the reactant complex (RC) for the ligand-exchange reaction WH3Cl2 + AlH3 → WH4Cl + AlH2Cl in the gas phase (multiplicity = 2) was studied in ωB97X-D3(BJ), where its bond order (Mayer) of the longer extra hydrogen–aluminum bond joining the two reactants equals 0.15, its Σq_Hirshfeld (atoms of reactant 1) equals -0.01 e and its sum of atomic spin populations over the first reactant equals 0.97.